| Compound | Space group | System | Theory | Remark | Calculated band-gap energy [eV] |
|---|---|---|---|---|---|
| Ti$_{2}$Ga | Immm, #71 | - | HSE06 | - | 0.0 |
| GeSiC | Imm2, #44 | uniaxially strained by -1.5% along [100] | HSE12 | doubtful | 0.4 |